First-principles data

intermetallic AuCuNi3Sn2 [#1], neutral Sn on the Au site (Sn_Au), 35-atom supercell, referenced to the pure elements by HSE (remark: doubtful: it includes the strain energy of another functional's geometry) → formation enthalpy -0.6 eV
intermetallic SrMgLaIn (110) surface [#216], film thickness 14.0 Å by PET-OMAD-S (machine-learned potential) → E_surf 0.5 J/m²
TiNi6Ge (titanium nickel germanide) [#123], neutral vacant Ge site (Va_Ge), 32-atom supercell, referenced to the pure elements by HSE (remark: doubtful: it includes the strain energy of another functional's geometry) → formation enthalpy 3.3 eV
Ga2S3 (gallium sulfide) [#109], Zn at the Ga position (Zn_Ga), 1 in every 16 substituted by r²SCAN → substitutional energy 1.4 eV
intermetallic NbRuAl2 [#123], Cd at the Al position (Cd_Al), with 12.5% cadmium by mBEEF → D(E) averaged from about 0.4 eV below to about 0.4 eV above EF 0.544 states/eV per atom
Li2MnBr5 (lithium manganese bromide) [#8], Ti at the Mn position (Ti_Mn), 1 in every 4 substituted by PET-OMat-S (machine-learned potential) → substitutional energy -2.3 eV
Ga5As3Se3 [#25] by HISS → incompressibility 55 GPa
SnPb2SeTe2 [#1], neutral vacant Se site (Va_Se) (next to 4 Pb and 2 Sn), cell size N_atoms = 24 by r²SCAN → calculated occupied-unoccupied gap 0.044 eV
Al5Se8 (aluminum selenide) [#216], (001) surface plane, film thickness 10.4 Å by PET-OMat-S (machine-learned potential) → E_surf 0.0 J/m²
Nb2TiSi3Ge3 [#5] by HSE → incompressibility 167 GPa
V2CrCo [P4/mmm] by GGA-PBEsol → polycrystalline transverse sound velocity 3.256 km/s, elastic Debye temperature θD 479.9 K
ZrAl2Si (zirconium aluminum silicide) [#139], (100) surface plane, film thickness 7.7 Å by r²SCAN → nearest-neighbor distance averaged over all atoms 2.695 Å, z_max − z_min of the slab's atomic positions 5.827 Å, minimum nearest-neighbour distance 2.622 Å
V [Im-3m], (0001) surface, 10.6 Å film by MEAM (force field) → E_surf 2.7 J/m²; vs experiment: V (bcc, Im-3m): mean surface energy 2.5 J/m²
intermetallic Mg3HfNi4 [#123] by HSE → D(E) averaged from about 0.4 eV below to about 0.4 eV above EF 0.452 states/eV per atom
Ga2InAlP3Sb [#6] by PET-OMat-S (machine-learned potential) → average volume per atom 24 Å³ per atom
intermetallic Co4PtAl5 (110) surface [#123], film thickness 5.9 Å by r²SCAN (remark: doubtful) → E_surf 2.1 J/m²
VW, (001) film, about 9 Å thick ({110} on the underlying cubic axes), with Cr for the outermost V by WC → D(E) averaged from about 0.2 eV below to about 0.2 eV above EF 0.848 states/eV per atom
SnCr2Te4 [I41/amd], neutral Te-on-Cr antisite, 28-atom cell by PBEsol+DMFT → largest lasting magnetic moment of any d shell in the paramagnetic regime 3.781 μ_B, maximum short-time (τ = 0) d-shell moment 3.940 μ_B
ordered SrMg0.25Zn0.75 [#139] by GGA-PBEsol → formation energy per atom -0.1 eV per atom
AgYBaSSe2 [#63], neutral Y on the Ag site (Y_Ag), cell size N_atoms = 36 by r²SCAN → mean radial displacement of the defect's first coordination shell (positive outward) 0.054 Å, maximum host-atom displacement 0.209 Å
Ag2GaS3 (silver gallium sulfide) [#9], (010) surface plane, film thickness 17.9 Å by HSE → work function Φ 6.5 eV
ScFe6Ga6 [C2/m], Al substituting for Ga (site 2 of 3), 1 in 12 by GGA-PBEsol (remark: doubtful: it relaxed to a cell whose proportions differ from the given one's by over 8%) → D(E) averaged from about 0.4 eV below to about 0.4 eV above EF 0.564 states/eV per atom, near-EF spin polarization -24.03 %, cell spin magnetic moment 20.58 μ_B, largest on-site spin moment 1.866 μ_B
tetragonal zircon VBiO4 [#141], Pt at the vanadium position (Pt_V), 1 in every 6 substituted by AM05 → cell spin magnetic moment 1 μ_B, largest on-site spin moment 0.362 μ_B
Li2O (lithium oxide) [#136], (001) surface plane, film thickness 12.2 Å by TASK → ionisation energy 4.9 eV
Ni2B (nickel boride) [#62], neutral vacant Ni site (Va_Ni) (15-fold site), cell size N_atoms = 24 by r²SCAN+rVV10 → D(E) averaged from about 0.4 eV below to about 0.4 eV above EF 0.534 states/eV per atom
intermetallic Mo2CoNi (100) surface [#139], film thickness 7.4 Å by LDA → net magnetic moment μ 0.1 μ_B/atom
Sr3CaFe4O12 (strontium calcium iron oxide) [#123], Ru at the Fe position (Ru_Fe), 1 in every 8 substituted by r²SCAN+rVV10 → D(E) averaged from about 0.4 eV below to about 0.4 eV above EF 0.157 states/eV per atom, near-EF spin polarization 9.73 %, largest on-site spin moment 3.629 μ_B
Bi2InS4I [C2/m], (010) surface, 3.9 Å film by HSE → E_surf 0.1 J/m²
Ti3Ta2C4 (titanium tantalum carbide) [#12] by r²SCAN → D(E) averaged from about 0.4 eV below to about 0.4 eV above EF 0.317 states/eV per atom
Zr2Mo2C3 [R3m], (11-20) surface, 6.3 Å film by GGA-PBEsol → E_surf 2.8 J/m²
Ba3InSe4Cl [I4/mcm], neutral Ba vacancy (9-fold site), 36-atom cell by GGA-PBEsol (remark: doubtful: the moment doesn't fit the electron count, so bands are partly filled on this k-mesh) → calculated widest band gap in the vicinity of the Fermi level 2.362 eV, calculated occupied-unoccupied gap 0.000 eV
CdCl2-type CoCl2, nanosheet, layer count 3 by GGA-PBEsol → net magnetic moment μ 1.0 μ_B/atom